Computed values

When theta-Al2O3 is calculated with G0W0 from r2SCAN, with spin-orbit coupling where it matters, at 300 K, the valence-band density of states mass from G₀W₀ is 3.37 m₀.
We ran G0W0 from r2SCAN, with spin-orbit coupling where it matters, at 300 K on monoclinic Se3Zr in #11 and found that its valence-band density of states mass from G₀W₀ is 0.95 m₀.
We ran G0W0 from r2SCAN, with spin-orbit coupling where it matters, at 300 K on orthorhombic HfO4Ra2 in #55 and found that its valence-band density of states mass from G₀W₀ is 2.41 m₀.
When WMoS8 in P1 (start: r²SCAN, carriers: holes) is calculated with G0W0 from r2SCAN, with spin-orbit coupling where it matters, at 300 K, the valence-band density of states mass from G₀W₀ is 0.66 m₀.
We ran G0W0 from r2SCAN, with spin-orbit coupling where it matters, at 300 K on ZnSiAs2 in Pna21 (start: r²SCAN, carriers: holes) and found that its valence-band density of states mass from G₀W₀ is 0.42 m₀.
When rhombohedral InMgSbTe in #160 is calculated with G0W0 from r2SCAN, with spin-orbit coupling where it matters, at 300 K, the valence-band density of states mass from G₀W₀ is 0.39 m₀.
When spinel Al2CdS4 is calculated with G0W0 from r2SCAN, with spin-orbit coupling where it matters, at 300 K, the valence-band density of states mass from G₀W₀ is 5.11 m₀.